Compound & Symmetry & Method & Volume [Å³ per atom] \\
\hline
Bi2O2Te (bismuth oxytelluride) & No. 139 & PBEsol & 19.9 \\